Simulation summary

(11-20) CrMoCN surface (No. 187), 4.2-Å-thick slab; r²SCAN (remark: doubtful); calculated bandgap energy: 0.00 eV
iridium, (111) thin film, around 11 angstroms thick, outermost iridium swapped out for ruthenium; PBEsol; work function: 5.24 eV